Simulation summary

Ni₄Zr₃Ge₄(001) surface (space group Immm, #71), no spin; DFT (r2SCAN); specific surface energy: 1.83 J/m^2
NbUC₂ (space group R3̄m, #166); DFT (r2SCAN); formation enthalpy: -0.55 eV/atom
AlGa₁₅Te₈Se₃₂ (space group I4̄, #82); HSEsol; magnetic moment: 0.00 μB per atom
Zr₃Hf(202̄1) surface (space group P6₃/mmc, #194); DFT (r2SCAN); E_vac − E_F: 3.81 eV
NASICON NaZr₂P₃O₁₂; r2SCAN+rVV10; incompressibility: 95 GPa
TlKCO₃ (space group C2/c, #15); hybrid DFT (HSE06); calculated energy gap: 4.50 eV
CuTi₂Si₂(201) surface (space group P4/mbm, #127); DFT (r2SCAN); E_vac − E_F: 4.44 eV
cubic In₂Ge₂O₇; r2SCAN+rVV10; formation enthalpy: -1.92 eV/atom
delafossite AgFeO2 (space group R-3m), (01-12) surface; r2SCAN+U; specific surface energy: 0.76 J/m^2
Sn₇Be₈TiAs₁₆ (space group I4̄, #82); r2SCANh; volumetric mass density: 5.10 g/cc; formation energy with respect to competing phases: 40 meV per atom
WMnMg₂O₆ (space group P1̄, #2); r2SCAN+U; incompressibility: 140 GPa
Al₃Y₅C₄(310) surface (space group P4/mbm, #127); r2SCAN+rVV10; specific surface energy: 1.74 J/m^2
CuAu-ordered AlInAs₂ (space group P4̄m2, #115), Cu replacing Al; r2SCAN+rVV10, against HSE06's band edges; energy separation between the deepest defect level and the nearest band edge: 0.68 eV
CdSn7(SCN)8F8 (space group Cm); HSE06+D3; calculated E_g^SOC: 3.35 eV; volumetric mass density: 3.44 g/cc; formation energy with respect to competing phases: 305 meV per atom
Al₃OsEr₂ (space group P6₃/mmc, #194); r2SCAN, from the Fermi surface; mean plasma frequency: 2.57 eV
GaTi₄C₃ MAX phase(101̄1) surface; DFT (r2SCAN); specific surface energy: 2.32 J/m^2
MgAlBO4 (space group Pnma); hybrid DFT (HSE06); electron complexity factor (HSE06): 1; effective mass m* of electrons along the axis of smallest mass from the HSE06 hybrid functional: 0.45 m₀; HSE06 electron effective mass along the heaviest direction: 0.52 m₀; minimum vertical separation between the two lowest conduction bands near the CBM (HSE06): 1.52 eV; assured Fermi surface complexity factor for electrons from HSE06: 1; assured m*_DOS,e (HSE06): 0.47 m₀
Zn₂AsN₃ (space group Cmc2₁, #36); r2SCAN+rVV10; incompressibility: 174 GPa
Al₂CdPt (space group Cmcm, #63); DFT (r2SCAN); magnetic moment: 0.00 μB per atom
orthorhombic MgGeN2 (space group Pna21); an optimally tuned hybrid (PBE-based, with a spin-orbit correction); calculated difference between the minimum direct gap and the fundamental gap with the optimally tuned hybrid functional: 0.00 eV
Ru₃Sc₅ (space group P6₃/mcm, #193); DFT (PBEsol); magnetic moment: 0.00 μB per atom
ScLaGe (space group I4/mmm, #139); DFT (r2SCAN); cell volume per atom: 26.1 Å3/atom
La2Zr2O7 (space group Fd-3m), (331) surface; DFT (r2SCAN); specific surface energy: 1.24 J/m^2
Ba3TaAs3O (space group Pnma), Ru on Ta's site; the study of a defect (r2SCAN+rVV10, against HSE06's band edges); defect formation energy at mid-gap under the most favorable growth conditions: 2.78 eV; E_form (lowest-energy defect site, midgap E_F, growth conditions favouring the defect): 2.78 eV
HeBa₃In₂O₆ (space group I4/mmm, #139); r2SCAN+rVV10; shear modulus G: 43 GPa; E: 113 GPa
PdBaAs₂(001) surface (space group Cmcm, #63); DFT (r2SCAN); E_vac − E_F: 3.43 eV
In₂Sc₂S (space group R3̄m, #166); DFT (r2SCAN); volumetric mass density: 5.17 g/cc; formation energy with respect to competing phases: 103 meV per atom; energy of cohesion: 4.19 eV/atom; density of states at the Fermi level: 0.56 per eV per atom
Mg₁₅Th (space group P6̄m2, #187), Fe interstitial defect; DFT (r2SCAN) (remark: for that concentration alone, with the framework broken); binding energy for single-Fe insertion: -1.39 eV
BiGdTe₃ (space group R3m, #160); HSE06+D3; cell volume per atom: 32.5 Å3/atom
InSbSe (space group C2/m); hybrid DFT (HSE06); calculated energy gap: 0.00 eV
NiTeO₃ (space group Pnma, #62); r2SCAN+U+rVV10; shear modulus G: 70 GPa; E: 177 GPa
TlSe-type GaInTe₂; r2SCAN+rVV10; incompressibility: 25 GPa